DFT (r2SCAN) predicts that F trapped at a vacancy of N in Nb2N (space group P-31m) (the lowest of the inequivalent N sites) (remark: not checked against measurements) has a log10 of the vacancy-to-host-atom ratio at which half of the fluorine is trapped at 100 °C of -14.1, a log10 of the vacancy-to-host-atom ratio at which half of the fluorine is trapped at 400 °C of -8.2 and a log10 of the vacancy-to-host-atom ratio at which half of the fluorine is trapped at 800 °C of -5.4. r2SCAN+rVV10 on rescaled r2SCAN geometries predicts that F trapped at a vacancy of Ti in Ti2CN (space group I41/amd, No. 141) (remark: not checked against measurements; the lowest interstitial has a host atom off its site, which may take a high barrier to reach; in the undisturbed crystal it would dissolve less, bind to vacancies much more strongly and perhaps move faster) has a log10 of the vacancy-to-host-atom ratio at which half of the fluorine is trapped at 100 °C of -54.5, a log10 of the vacancy-to-host-atom ratio at which half of the fluorine is trapped at 400 °C of -30.3 and a log10 of the vacancy-to-host-atom ratio at which half of the fluorine is trapped at 800 °C of -19.1.